Simulation summary

r²SCAN on HSE06 geometries predicts that Mg on In's site next to Mo on In's site in bixbyite In2O3 in Ia-3 (charge +1, spin 1/2, on the In site with 6 O at a mean 2.18 Å and the In site with 6 O at a mean 2.19 Å, about C1 symmetry, nucleus: In with 6 O at 2.12 to 2.29 Å, 3.34 Å from the atom with the most spin) (remark: the sign means little, as η is near 1) has a NQCC of ¹¹⁵In of -109 MHz.